- CuGa2Ta (P4/mmm), Cd_Ga, 1 of 16 replaced: optPBE-vdW density of states N(E) averaged over approximately E_F ± 0.4 eV 0.244 states/eV per atom
- Nb2Pd9Zn (P4/mmm): HSE06 (remark: doubtful: the average over energy may be far from the value at the Fermi level itself, and can even change the other way) density of states N(E) averaged over approximately E_F ± 0.4 eV 0.384 states/eV per atom
- Mo3NbSSe7 (P3m1): HSE03 density of states N(E) averaged over approximately E_F ± 0.4 eV 0.182 states/eV per atom
- Ge2Zr3 (P4/mbm), Hf_Zr (4-fold site), 1 of 18 replaced: PBEsol density of states N(E) averaged over approximately E_F ± 0.4 eV 0.699 states/eV per atom
- Ge7Si2Sn5 (R3m): PBEsol density of states N(E) averaged over approximately E_F ± 0.4 eV 0.130 states/eV per atom
- Ag9Zn2Ga (P4/mmm): optB86b-vdW density of states N(E) averaged over approximately E_F ± 0.4 eV 0.295 states/eV per atom
- Ba2MgSr8 (P4/mmm), v_Sr^0 (site 2 of 3), 33-site supercell: HSE06 density of states N(E) averaged over approximately E_F ± 0.4 eV 1.232 states/eV per atom
- Ge4Mo3Si4Ta (Pm), Ga_Si (next to 3 Ge, 3 Mo, 2 Si and 1 Ta), 6.25% Ga doping: r²SCAN density of states N(E) averaged over approximately E_F ± 0.4 eV 0.242 states/eV per atom
- L12 trinickel silicide, Pd_Si, 1 of 8 replaced: r2SCAN+rVV10 density of states N(E) averaged over approximately E_F ± 0.4 eV 0.750 states/eV per atom, spin polarisation near the Fermi level -28.09 %, total spin magnetic moment of the cell 3.918 Bohr magnetons, maximum spin magnetic moment on a single atom 0.188 Bohr magnetons
- La3Pt8Y (Cm), Ag_Pt (site 1 of 4), 1 of 24 replaced: LDA density of states N(E) averaged over approximately E_F ± 0.4 eV 0.515 states/eV per atom
- Pt2Te3 (C2/m): vdW-DF-cx density of states N(E) averaged over approximately E_F ± 0.4 eV 0.351 states/eV per atom
- C2GaGeMo4 (P-6m2), Zn_Ge, 1 of 4 replaced: HSEsol density of states N(E) averaged over approximately E_F ± 0.4 eV 0.413 states/eV per atom
- Mg2Rh3W (P4/mmm), Au_Rh (next to 8 Mg and 4 Rh), 1 of 12 replaced: HSE06 density of states N(E) averaged over approximately E_F ± 0.4 eV 0.420 states/eV per atom
- Pd2F5 (P-1), O substituting for F (site 2 of 3), 1 in 20: r²SCAN density of states N(E) averaged over approximately E_F ± 0.4 eV 0.483 states/eV per atom
- ordered Ta0.5Nb0.5Ni4Al (P-4m2): BEEF-vdW density of states N(E) averaged over approximately E_F ± 0.4 eV 0.877 states/eV per atom
- Sc3Sn2Zr (P-4m2), Sc_Zr^0, 24-site supercell: r2SCAN+SOC density of states N(E) averaged over approximately E_F ± 0.4 eV 0.732 states/eV per atom
- As4CdGePbZn (C2): PBEsol density of states N(E) averaged over approximately E_F ± 0.4 eV 0.175 states/eV per atom, ΔH_mix relative to Zn2GePbAs4 (I-42m) and Cd2GePbAs4 (I-42m) 0.809 meV atom⁻¹
- Al3Cu2PdZr3 (P31m), Cu_Al^0, 27-site supercell: HISS density of states N(E) averaged over approximately E_F ± 0.4 eV 0.475 states/eV per atom
- HfTe2 (P63mc), neutral O interstitial, 24-atom cell: LDA density of states N(E) averaged over approximately E_F ± 0.4 eV 0.211 states/eV per atom
- iron hemiboride (Fe2B) (I4/mcm), Ru_Fe, 1 of 16 replaced: r²SCAN density of states N(E) averaged over approximately E_F ± 0.4 eV 0.489 states/eV per atom, spin polarisation near the Fermi level -36.78 %, total spin magnetic moment of the cell 35.99 Bohr magnetons, maximum spin magnetic moment on a single atom 2.558 Bohr magnetons
- LaPd6Zr (P4/mmm), v_Pd^0 (next to 8 Pd and 4 Zr), 32-site supercell: PBEsol density of states N(E) averaged over approximately E_F ± 0.4 eV 0.201 states/eV per atom
- AuCo2Se4 (I41/amd), Cl_Se, 1 of 16 replaced: optB88-vdW density of states N(E) averaged over approximately E_F ± 0.4 eV 0.423 states/eV per atom
- Mo8Nb3W5 (Cmmm), Zr_Nb (site 1 of 2), 11.1% Zr doping: r²SCAN density of states N(E) averaged over approximately E_F ± 0.4 eV 0.496 states/eV per atom
- Ni2TaTe3, Mn_Ni (9-fold site) in a sheet, 1 of 12 replaced: r²SCAN density of states N(E) averaged over approximately E_F ± 0.4 eV 0.468 states/eV per atom, spin polarisation near the Fermi level -7.63 %, total spin magnetic moment of the cell 4.175 Bohr magnetons, maximum spin magnetic moment on a single atom 3.595 Bohr magnetons
- marcasite-type ruthenium dinitride, W_Ru, 1 of 8 replaced: r2SCAN+rVV10 density of states N(E) averaged over approximately E_F ± 0.4 eV 0.343 states/eV per atom
- CaCu2Ga3 (P6/mmm): HSE06 density of states N(E) averaged over approximately E_F ± 0.4 eV 0.215 states/eV per atom
- CuPdSn4 (Fmmm), Sn_Pd^0, 24-site supercell: optB88-vdW (remark: doubtful) density of states N(E) averaged over approximately E_F ± 0.4 eV 0.418 states/eV per atom
- AgAuHf (P4/nmm), Ga_Au, 1 of 8 replaced: PBEsol density of states N(E) averaged over approximately E_F ± 0.4 eV 0.416 states/eV per atom
- SrPdGe3 (I4mm), neutral Sr vacancy, 25-atom cell: HSE03 density of states N(E) averaged over approximately E_F ± 0.4 eV 0.342 states/eV per atom
- Hf3NiSi3 (C2/m), Ge_Si (next to 7 Hf, 1 Ni and 1 Si), 1 of 18 replaced: r2SCAN+SOC density of states N(E) averaged over approximately E_F ± 0.4 eV 0.416 states/eV per atom
- AgAuCoY8 (Cm): LDA density of states N(E) averaged over approximately E_F ± 0.4 eV 1.003 states/eV per atom
- ordered W1.5Mo0.5C (P2/m): mBEEF density of states N(E) averaged over approximately E_F ± 0.4 eV 0.501 states/eV per atom